Computed values

With HSE06, we obtain for tetragonal ordered Mg0.25Zn0.75Se [I-42m] a complexity factor of the electrons in HSE06 of 1, an electron mass in HSE06, in the lightest direction of 0.16 mₑ, an electron mass in HSE06, in the heaviest direction of 0.16 mₑ, a least vertical distance from the electrons' band to the next, near its edge, in HSE06 of 1.16 eV, an assured complexity factor of the electrons in HSE06 of 1 and an assured density-of-states mass of the electrons in HSE06 of 0.16 mₑ.
With HSE06, we obtain for BaTe3 [P-421m] a complexity factor of the electrons in HSE06 of 1.8, an electron mass in HSE06, in the lightest direction of 0.54 mₑ, an electron mass in HSE06, in the heaviest direction of 1.04 mₑ, a least vertical distance from the electrons' band to the next, near its edge, in HSE06 of 0.24 eV, an assured complexity factor of the electrons in HSE06 of 1.8 and an assured density-of-states mass of the electrons in HSE06 of 0.95 mₑ.
With HSE06, we obtain for orthorhombic Mg2ZnS3 [Cmc2_1] a complexity factor of the electrons in HSE06 of 1, an electron mass in HSE06, in the lightest direction of 0.25 mₑ, an electron mass in HSE06, in the heaviest direction of 0.27 mₑ, a least vertical distance from the electrons' band to the next, near its edge, in HSE06 of 1.05 eV, an assured complexity factor of the electrons in HSE06 of 1 and an assured density-of-states mass of the electrons in HSE06 of 0.25 mₑ.
Calculations on monoclinic BaSiS3 [P2_1/c] with HSE06 yield a complexity factor of the electrons in HSE06 of 4, an electron mass in HSE06, in the lightest direction of 0.57 mₑ, an electron mass in HSE06, in the heaviest direction of 1.75 mₑ, a least vertical distance from the electrons' band to the next, near its edge, in HSE06 of 0.01 eV, an assured complexity factor of the electrons in HSE06 of 4 and an assured density-of-states mass of the electrons in HSE06 of 2.32 mₑ.
Calculations on triclinic Sn5O2(PO4)2 [P-1] with HSE06 yield a complexity factor of the electrons in HSE06 of 2.1, an electron mass in HSE06, in the lightest direction of 0.48 mₑ, a least vertical distance from the electrons' band to the next, near its edge, in HSE06 of 0.46 eV, an assured complexity factor of the electrons in HSE06 of 2.1, an assured density-of-states mass of the electrons in HSE06 of 1.40 mₑ and a least vertical distance from the electrons' band to the next, near its edge, in HSE06, up to 5 eV of 0.46 eV.
With HSE06, we obtain for monoclinic GaAl2N3 [Cm] a complexity factor of the electrons in HSE06 of 1, an electron mass in HSE06, in the lightest direction of 0.28 mₑ, an electron mass in HSE06, in the heaviest direction of 0.29 mₑ, a least vertical distance from the electrons' band to the next, near its edge, in HSE06 of 1.65 eV, an assured complexity factor of the electrons in HSE06 of 1 and an assured density-of-states mass of the electrons in HSE06 of 0.28 mₑ.
With HSE06, we obtain for monoclinic Ga4SiO8 [C2/m] a complexity factor of the electrons in HSE06 of 1, an electron mass in HSE06, in the lightest direction of 0.30 mₑ, an electron mass in HSE06, in the heaviest direction of 0.38 mₑ, a least vertical distance from the electrons' band to the next, near its edge, in HSE06 of 2.46 eV, an assured complexity factor of the electrons in HSE06 of 1 and an assured density-of-states mass of the electrons in HSE06 of 0.33 mₑ.
Calculations on In5P3S3 [Pmm2] with HSE06 yield a complexity factor of the electrons in HSE06 of 0.9, an electron mass in HSE06, in the lightest direction of 0.15 mₑ, an electron mass in HSE06, in the heaviest direction of 0.18 mₑ, a least vertical distance from the electrons' band to the next, near its edge, in HSE06 of 1.1 eV, an assured complexity factor of the electrons in HSE06 of 0.9 and an assured density-of-states mass of the electrons in HSE06 of 0.16 mₑ.